Simulation summary

Formula, Case, Method, Remark, "Mo 3d5/2 binding energy (referenced to the Fermi level, calibrated to one measured line) [eV]", Mo 3d5/2 core-level shift with respect to the substrate line [eV], ΔBE_initial(Mo 3d5/2) vs. substrate peak [eV], Relaxation contribution to the Mo 3d5/2 chemical shift with respect to the substrate peak [eV]
bare Mo(110), "surface Mo atom (bonded to H and 10 Mo, and to Si of the adsorbate; level with the adsorbate-free surface's top heavy atom; one of 3 alike) beside the adsorbed product of the step SiH2* → SiH* + H* (earlier: SiH4 dissociates at its bond to H, then the fragment gives H to the face), coverage 0.89 per nm²", r2SCAN ΔSCF on r2SCAN+rVV10 geometries, "its lab check passed, but had no case like this; the product may have lower forms", 227.69, -0.20, -0.16, -0.04